Simulation summary

transition-state theory on r2SCAN+rVV10 predicts that the reaction Si-O + HF → Si-F + H-O of one molecule with one Si-O bond in amorphous MgSiO3 (at one 1.61 Å bond picked as typical, with the attacked Si bonded to 4 O, and the leaving O to 2 Si and 1 Mg at angles of 126° and 130° to the bond) (remark: not checked against measurements; a learned potential made the glass; other bonds change too; includes the molecule's move from another atom, where it may react more easily; the attacked bond doesn't fully break; a higher saddle may lie on the way; no tunnelling or back reaction) has a log10 of the pre-exponential factor in s⁻¹ at 25 °C, including the zero-point contribution of 12.3, a log10 of the pre-exponential factor in s⁻¹ at 400 °C, including the zero-point contribution of 12.9 and a log10 of the pre-exponential factor in s⁻¹ at 900 °C, including the zero-point contribution of 13.1.